At the r2SCAN meta-GGA level, the barium zirconium niobium oxide Ba2ZrNbO6 [No. 123] shows a N(E) within ~0.2 eV of EF of 0.234 states/eV per atom.
According to DFT (PBEsol), the iron cobalt palladium boride Fe2CoPdB2 [No. 8] (keeping the Fe2CoNiB2 lattice) has a N(E) within ~0.2 eV of EF of 0.875 states/eV per atom, a spin polarization near EF of -41.41 % and a maximum spin magnetic moment on a single atom of 1.817 Bohr magnetons.
According to r2SCAN meta-GGA, the Au-Cu compound AuCu2 [No. 139] (uniaxial strain ∥ [110]: +1%) has a N(E) within ~0.2 eV of EF of 0.281 states/eV per atom and a Fermi velocity averaged over the Fermi surface of 10.83 10⁵ m/s.
At the DFT (PBE) level, ZrW3TiC5 [R3m] (-1.2% biaxial strain in the (0001) plane) shows a N(E) within ~0.2 eV of EF of 0.438 states/eV per atom.
According to DFT (PBEsol), the tantalum vanadium nitride Ta2VN3 [No. 174] (biaxial ε∥ = -0.75%, (0001) plane) (remark: doubtful) has a N(E) within ~0.2 eV of EF of 0.184 states/eV per atom.
According to rSCAN, AsMoP [No. 8] has a N(E) within ~0.2 eV of EF of 0.268 states/eV per atom.
At the LAK level, CoGeRuSi [No. 99] shows a N(E) within ~0.2 eV of EF of 0.532 states/eV per atom and a Fermi velocity averaged over the Fermi surface of 2.925 10⁵ m/s.
According to DFT (PBEsol), SrNi2Ge2 [I4/mmm] has a N(E) within ~0.2 eV of EF of 0.633 states/eV per atom.
According to r2SCAN meta-GGA, ordered PtSi0.25Ge0.75 [No. 6] (biaxial ε∥ = -1%, (100) plane) has a N(E) within ~0.2 eV of EF of 0.218 states/eV per atom.
According to r2SCAN meta-GGA, In2O2Te [I4/mmm] (on the lattice of Bi2O2Te) has a N(E) within ~0.2 eV of EF of 0.341 states/eV per atom.
At the DFT (PBEsol) level, HfSe4Si [No. 65] shows a N(E) within ~0.2 eV of EF of 0.179 states/eV per atom.
According to DFT (PBE), ordered TiSi0.5Ge0.5 [No. 47] (biaxial ε∥ = +2%, (001) plane) has a N(E) within ~0.2 eV of EF of 0.594 states/eV per atom and a mean in-plane stress (negative in compression) of 3.682 GPa.